Simulation summary

bare amorphous Al2O3, Al atom (in C2H6Al; bonded to 2 C, and to 2 O of the surface) of reacted AlMe3 (split into C2H6Al (on Al and O) and CH3 (on Al)), coverage 0.90 per nm² by HSE06 ΔSCF on r2SCAN+rVV10 geometries (remark: not checked against measurements; one small patch, and a learned potential made the glass; other products may be lower) → aluminum 2p3/2 core-electron binding energy shift (ΔCEBE) from Al bonded to 3 C in an isolated Al(CH₃)₃ molecule 0.70 eV